formula & case & functional & remark & electronic free energy relative to AbC AcB stacking with 3×10¹³ holes per cm² [meV per unit cell] & electronic free energy relative to AbC AcB stacking with 1×10¹³ holes per cm² [meV per unit cell] & electronic free energy relative to AbC AcB stacking with 0.3×10¹³ holes per cm² [meV per unit cell] & electronic free energy relative to AbC AcB stacking with no carriers [meV per unit cell] & electronic free energy relative to AbC AcB stacking with 0.3×10¹³ electrons per cm² [meV per unit cell] & electronic free energy relative to AbC AcB stacking with 1×10¹³ electrons per cm² [meV per unit cell] \\
\hline
antiparallel bilayer HfS2 halfway between the AbC AcB and AbC BaC stackings & bottom-up stacking notation, uppercase anions, clamped-ion calculation with symmetric dual-gate doping and 300 K carriers & rev-vdW-DF2 & not checked against measurements & 11.45 & 11.68 & 11.72 & 11.74 & 11.76 & 11.75 \\
antiparallel bilayer PtS2 halfway between the AbC AcB and AbC BaC stackings & bottom-up stacking notation, uppercase anions, clamped-ion calculation with symmetric dual-gate doping and 300 K carriers & rev-vdW-DF2 with spin-orbit coupling & not checked against measurements & 25.60 & 24.99 & 24.70 & 24.56 & 24.50 & 24.34 \\
antiparallel bilayer ZrSe2 halfway between the AbC AcB and AbC BaC stackings & bottom-up stacking notation, uppercase anions, clamped-ion calculation with symmetric dual-gate doping and 300 K carriers & rev-vdW-DF2 & not checked against measurements & 12.91 & 13.13 & 13.13 & 13.14 & 13.16 & 13.13 \\